DFT results

Within r2SCAN with semicore states, an In atom (bonded to 5 O at 2.07 to 2.22 Å) in amorphous In-Ga-Zn oxide (In:Ga:Zn = 10:1:1) (defect-free, quenched sample 5) (remark: such values missed their lab check, which had only other elements; a learned potential made the glass) is found to have a nuclear quadrupole interaction constant C_Q(¹¹⁵In) of 195 MHz. An In atom (with a share of the trapped electrons; neighbours O at 2.12, 2.17, 2.29 and 2.48 Å; nearest metal Ga at 2.58 Å; 2.09 Å from the defect) at an O vacancy holding one H (charge -1; as H on metal; the missing O was bonded to 1 In and 2 Ga; nearest metals Ga at 1.8 Å, In at 2.1 Å, Ga at 2.1 Å, Ga at 3.4 Å and Ga at 3.6 Å) in amorphous In-Ga oxide (In:Ga = 1:5) was studied in DFT-r2SCAN (remark: such values missed their lab check, which had only other elements; a learned potential made the glass; metals trap two of the electrons, and in HSE06 such forms are almost never as stable as charge +1; the sign means little, as η is near 1), where its nuclear quadrupole interaction constant C_Q(¹¹⁵In) equals -296 MHz and its asymmetry parameter η of the electric field gradient tensor equals 0.96. Within LAK on r2SCAN geometries, an In atom (bonded to 6 O at 2.08 to 2.43 Å) in amorphous In-Zn mixed oxide with a molar In-to-Zn ratio of 2:1 (undefected host, quenched structure no. 4) (remark: such values missed their lab check, which had only other elements; a learned potential made the glass) is found to have a nuclear quadrupole interaction constant C_Q(¹¹⁵In) of -272 MHz. Within LAK on r2SCAN geometries, an In atom (bonded to 6 O; to 5 O without the defect; 2.67 Å from the defect) at interstitial H (charge +1; as a hydroxyl; nearest metals Zn at 2.4 Å, In at 2.5 Å, Zn at 2.7 Å, In at 2.7 Å and Ga at 3.0 Å) in amorphous In-Ga-Zn oxide (In:Ga:Zn = 2:1:3) (remark: such values missed their lab check, which had only other elements; a learned potential made the glass; includes a lasting rearrangement of the glass) is found to have a nuclear quadrupole interaction constant C_Q(¹¹⁵In) of -263 MHz. Within r2SCAN with semicore states, an In atom (bonded to 5 O at 2.10 to 2.21 Å) in amorphous In-Ga-Zn oxide (In:Ga:Zn = 5:1:6) (defect-free, quenched sample 7) (remark: such values missed their lab check, which had only other elements; a learned potential made the glass) is found to have a nuclear quadrupole interaction constant C_Q(¹¹⁵In) of 149 MHz. An In atom (bonded to 7 O; 3.60 Å from the defect) at an O vacancy (charge 0; the missing O was bonded to 1 In and 2 Zn; nearest metals Zn at 1.6 Å, Zn at 1.6 Å, In at 1.8 Å, In at 3.1 Å and In at 3.6 Å) in amorphous In-Zn mixed oxide with a molar In-to-Zn ratio of 5:1 was studied in HSE06 on r2SCAN geometries (remark: such values missed their lab check, which had only other elements; a learned potential made the glass), where its nuclear quadrupole interaction constant C_Q(¹¹⁵In) equals -273 MHz. Within LAK on r2SCAN geometries, an In atom (bonded to 5 O at 2.10 to 2.19 Å) in amorphous In-Ga oxide (In:Ga = 3:1) (defect-free, quenched sample 6) (remark: such values missed their lab check, which had only other elements; a learned potential made the glass) is found to have a nuclear quadrupole interaction constant C_Q(¹¹⁵In) of 268 MHz. An In atom (bonded to 6 O; 2.77 Å from the defect) at interstitial H (charge -1; as a hydroxyl; nearest metals In at 2.6 Å, In at 2.8 Å, In at 2.8 Å, In at 2.8 Å and Ga at 2.8 Å) in amorphous In-Ga oxide (In:Ga = 2:1) was studied in DFT-r2SCAN (remark: such values missed their lab check, which had only other elements; a learned potential made the glass; metals trap two of the electrons, and in HSE06 such forms are almost never as stable as charge +1; includes a lasting rearrangement of the glass), where its nuclear quadrupole interaction constant C_Q(¹¹⁵In) equals -69 MHz and its asymmetry parameter η of the electric field gradient tensor equals 0.42.